| Formula | Space group | System | Functional | Remark | Result | lab value |
|---|---|---|---|---|---|---|
| InAl₅As₃Sb₃ | P3m1, No. 156 | S_{Sb} center (site 3 of 3), 1 out of 9 | rMS-RPBEl | - | substitution energy -0.16 eV | - |
| Cs₂N₃Br | P4/mbm, No. 127 | V_{Cs}⁰ center, 24-atom cell, chemical potentials of the pure elements | PBEsol | - | E_f 4.10 eV | - |
| HfPd₂Cu(100) surface | I4/mmm, No. 139 | slab thickness = 7.9 Å | PBEsol | - | mean density of states in a window of roughly ±0.2 eV centred on EF 0.857 states/eV per atom | - |
| half-Heusler NaCdAs(110) surface | - | slab thickness = 13.8 Å | HISS | - | ionization potential (IP) 4.07 eV | - |
| ScNb₂Si₂(100) surface | P4/mbm, No. 127 | slab thickness = 6.9 Å | HSE06 | doubtful: it includes the strain energy of another functional's geometry | γ_surf 2.74 J m⁻² | - |
| CoPtF₆ | P3̄1c, No. 163 | Coᵢ⁰ center, supercell size: 48 atoms | r2SCAN+rVV10 | - | calculated E_LUMO − E_HOMO 0.000 eV | - |
| Fe₄Ni | R3̄m, No. 166 | - | r2SCAN+rVV10 | - | magnetic moment 2.40 μB per atom | Fe0.8Ni0.2 (alloy): saturation moment per atom = 2.22 μB |
| PdCo2Ta4Se12 | - | neutral Se vacancy (site 6 of 6) in a sheet, 38-atom cell | TM | - | CBM depth below vacuum 5.17 eV | - |
| Nb₈CuRh₇ | C2/m, No. 12 | distant pair | rev-vdW-DF2 | - | mean density of states in a window of roughly ±0.4 eV centred on EF 0.858 states/eV per atom | - |
| MgLaCd | Cmcm, No. 63 | - | SCAN | doubtful: it includes the strain energy of another functional's geometry | enthalpy of mixing ΔH_mix from the I4/mmm end members MgLa₂ and MgCd₂ -223.2 meV per atom | - |
| Ag₂InGaTe₄(100) surface | I4̄2m, No. 121 | slab thickness = 15.7 Å | BEEF-vdW | - | ionization potential (IP) 4.79 eV | - |
| LiSbS(010) surface | P2₁/m, No. 11 | slab thickness = 15.2 Å | r2SCAN | - | average distance from each atom to its closest neighbor 2.430 Å; slab thickness d between the centres of the outermost atoms 13.24 Å; shortest interatomic distance 2.388 Å | - |